Task: estimate the r2SCAN+D3(BJ)-ATM+SOC result for a (100)-oriented Al₅Sc₂Zr surface in I4/mmm, #139 (4.1 Å film).
Answer: density of electronic states g(E) within roughly 0.2 eV on either side of the Fermi level 0.725 states/eV per atom

Q: What does HSE06 give for a (112̄0)-oriented BiInN₂Ti₄ surface in P6̄m2, #187 (4.8 Å film)?
A: The density of electronic states g(E) within roughly 0.2 eV on either side of the Fermi level is 0.400 states/eV per atom.

Q: What does optB88-vdW give for the (001) surface of Y4Ge2N in I4/mmm (15.1 Å film)?
A: The density of electronic states g(E) within roughly 0.2 eV on either side of the Fermi level is 0.640 states/eV per atom.

Task: estimate the r²SCAN result for a (010)-oriented HfSiTi surface in Pnma, #62 (7.3 Å film).
Answer: density of electronic states g(E) within roughly 0.2 eV on either side of the Fermi level 0.979 states/eV per atom

Task: estimate the r2SCAN-L result for Al₂V₅ in C2/m, #12.
Answer: density of electronic states g(E) within roughly 0.2 eV on either side of the Fermi level 1.116 states/eV per atom

Q: What does r²SCAN give for a (100)-oriented KMnSb surface in P4/nmm, #129 (6.8 Å film) (remark: not the ground state)?
A: The density of electronic states g(E) within roughly 0.2 eV on either side of the Fermi level is 0.430 states/eV per atom, the spin polarization ratio near the Fermi energy is 56.91 % and the maximum local spin moment is 3.634 μ_B.

Task: estimate the HSE06 result for FeIrLaSi₂ in I4̄m2, #119.
Answer: density of electronic states g(E) within roughly 0.2 eV on either side of the Fermi level 0.369 states/eV per atom

Q: What does HSE06 give for a (101̄0)-oriented Cu₂Nb surface in P6₃/mmc, #194 (4.2 Å film)?
A: The density of electronic states g(E) within roughly 0.2 eV on either side of the Fermi level is 0.287 states/eV per atom.

Q: What does r²SCAN give for a (110) film of Ta4WRu (about 9 Å thick, with Os for the outermost Ru)?
A: The density of electronic states g(E) within roughly 0.2 eV on either side of the Fermi level is 0.678 states/eV per atom.

Q: What does HSE06 give for a (010)-oriented As₅BiY₆ surface in C2/m, #12 (18.6 Å film)?
A: The density of electronic states g(E) within roughly 0.2 eV on either side of the Fermi level is 0.093 states/eV per atom.

Q: What does TM give for a (100)-oriented Pd₂SnTi surface in I4/mmm, #139 (4.3 Å film)?
A: The density of electronic states g(E) within roughly 0.2 eV on either side of the Fermi level is 0.841 states/eV per atom.

Q: What does HSE06 give for a (010)-oriented N₅Nb₃Ti₂ surface in C2/m, #12 (8.6 Å film)?
A: The density of electronic states g(E) within roughly 0.2 eV on either side of the Fermi level is 0.280 states/eV per atom.

Q: What does rMS-RPBEl give for AuFePd₂ in P4/mmm, #123?
A: The density of electronic states g(E) within roughly 0.2 eV on either side of the Fermi level is 0.615 states/eV per atom, the ⟨v_F⟩ is 5.200 10⁵ m/s, the spin polarization ratio near the Fermi energy is -57.17 % and the maximum local spin moment is 3.224 μ_B.

Q: What does HSE06 give for a (101̄0)-oriented Bi₂Hg surface in P3̄m1, #164 (7.8 Å film) (remark: doubtful)?
A: The density of electronic states g(E) within roughly 0.2 eV on either side of the Fermi level is 0.418 states/eV per atom.

Q: What does LDA give for a (111)-oriented L12 GeNi₃ surface (10.2 Å film)?
A: The density of electronic states g(E) within roughly 0.2 eV on either side of the Fermi level is 1.118 states/eV per atom.

Task: estimate the r2SCAN+rVV10 result for a (100)-oriented HfNiY surface in P4/nmm, #129 (13.3 Å film).
Answer: density of electronic states g(E) within roughly 0.2 eV on either side of the Fermi level 1.015 states/eV per atom

Task: estimate the r²SCAN result for a (101)-oriented Mg₄NbRh₅ surface in P4/mmm, #123 (12.2 Å film).
Answer: density of electronic states g(E) within roughly 0.2 eV on either side of the Fermi level 0.559 states/eV per atom

Task: estimate the r²SCAN result for the (101) surface of VNi8 in I4/mmm (9.4 Å film) (remark: doubtful).
Answer: density of electronic states g(E) within roughly 0.2 eV on either side of the Fermi level 1.057 states/eV per atom, spin polarization ratio near the Fermi energy -53.03 % and maximum local spin moment 1.020 μ_B

Q: What does rev-vdW-DF2 give for a (0001)-oriented Au₂In₂Sn surface in P3̄m1, #164 (12.8 Å film) (remark: doubtful)?
A: The density of electronic states g(E) within roughly 0.2 eV on either side of the Fermi level is 0.411 states/eV per atom.

Q: What does PBEsol give for a (100)-oriented Au₄BaLa surface in I4̄m2, #119 (8.4 Å film)?
A: The density of electronic states g(E) within roughly 0.2 eV on either side of the Fermi level is 0.548 states/eV per atom.

Q: What does PBEsol give for Au₈V in I4/mmm, #139 (remark: not the ground state)?
A: The density of electronic states g(E) within roughly 0.2 eV on either side of the Fermi level is 0.777 states/eV per atom, the spin polarization ratio near the Fermi energy is 41.50 %, the G_Hill is 21.20 GPa, the Young's modulus (Voigt–Reuss–Hill average) is 61.06 GPa, the elastic stiffness coefficient c11 is 193.2 GPa and the elastic stiffness coefficient c12 is 147.5 GPa.

Q: What does r²SCAN give for a (001)-oriented LaSi₃Sr surface in Cmcm, #63 (14.1 Å film)?
A: The density of electronic states g(E) within roughly 0.2 eV on either side of the Fermi level is 0.523 states/eV per atom.

Q: What does optB88-vdW give for a (110) film of TiMo2 (about 11 Å thick, with Nb for the outermost Ti) (remark: doubtful)?
A: The density of electronic states g(E) within roughly 0.2 eV on either side of the Fermi level is 0.823 states/eV per atom.

Q: What does r²SCAN give for a (100)-oriented NbNiSi₂ surface in P4/nmm, #129 (8.9 Å film)?
A: The density of electronic states g(E) within roughly 0.2 eV on either side of the Fermi level is 0.604 states/eV per atom, the spin polarization ratio near the Fermi energy is -1.24 % and the maximum local spin moment is 0.351 μ_B.